Simulation summary

## MnP-type PdSi in Pnma
LDA results
remark: doubtful: it includes the strain energy of another functional's geometry
formation energy: -0.63 eV per atom
measured: formation enthalpy = -57.7 kJ/mol (298 K)

## Cd2SSe in R3m
PBE results
volume: 27.7 Å³ per atom

## Cd2SeTe in P3m1, (11-20) surface, 8.9 Å film
r2SCAN results
calculated band gap: 1.92 eV

## Mg3ZnO4 in Cmmm
PBEsol results
lattice constant a: 5.970 Å
lattice constant b: 8.450 Å
lattice constant c: 2.992 Å

## Ba2ZrPbO6 in P4/mmm, #123
PBEsol results
volume: 15.1 Å³ per atom

## SnSi2C3 in Imm2, #44, nanosheet, layer count 2
rev-vdW-DF2 results
mean distance to the nearest neighbour: 1.837 Å
height between the outermost atoms: 15.50 Å
mean spacing of the layers: 9.677 Å

## GaP (gallium phosphide) in R-3m, #166, neutral vacancy on the gallium sublattice, 28-atom simulation cell, Ga-rich chemical potentials
PET-OMat-S (machine-learned potential) results
formation energy: 2.59 eV

## SbInSeTe2, neutral tellurium on the selenium site in a sheet, 35-atom simulation cell
LDA results
remark: doubtful
ionization potential: 4.98 eV

## Al4Se3S in Cm, #8, neutral aluminum on the sulfur site, 32-atom simulation cell
r2SCAN+D3(BJ) results
net spin moment of the cell: 0.998 μB
largest spin moment on one atom: 0.076 μB

## Hf2Au in I4/mmm, #139
PBE results
lattice constant a: 3.250 Å
lattice constant c: 11.73 Å
measured: a = 3.231, c = 11.606 Å (C11b)

## BiSbSeTe2 in R3m, sheet, 2 layers
PET-OMAD-S+D3(BJ) (machine-learned potential) results
cleavage energy: 0.71 J/m²

## Cd3Se2S in Cmc2_1, #36
LDA results
hole mass (harmonic mean over directions): 0.222 m_e